Computed values

[r2SCAN+U] La3CuO6 (P2/m), (11-1) surface (remark: may be polar): surface energy σ = 1.04 J/m^2
[HSE06] ordered Hf0.25Ti0.75O2 (P2): calculated band gap E_g = 4.41 eV